Crystal & Space group & System & Functional & Modulus of rigidity (G) [GPa] & Young's modulus of elasticity [GPa] \\
\hline
TiMgCu2O4 & P2/m & ISPIN = 1 & DFT-r2SCAN & 57 & 153 \\
SnAu2La2 & P4/mbm & - & DFT-r2SCAN & 24.9 & 67 \\
Heusler SnNi2Tm & - & - & DFT-PBE & 35.5 & 97 \\
VHf2N3 & C2/m & - & DFT-r2SCAN & 176 & 429 \\
CsIn2SbO6 & C2/m & - & DFT-r2SCAN & 24 & 63 \\
NiTaB & Pnma & - & DFT-PBE & 171.3 & 425 \\
guyanaite (chromium oxyhydroxide) & Pmn2_1 & - & DFT-PBE & 101 & 252 \\
Tl4CsI5 & Cmcm & - & r2SCAN+rVV10 & 7 & 19 \\
Ru2Y & Fd-3m & - & DFT-r2SCAN & 29.4 & 84 \\
Ta3CP & Cmcm & - & DFT-r2SCAN & 118 & 309 \\
InZr2Hf2 & Cmmm & - & DFT-r2SCAN & 51 & 131 \\
MoO5P & P4/n & - & r2SCAN+U & 47 & 109 \\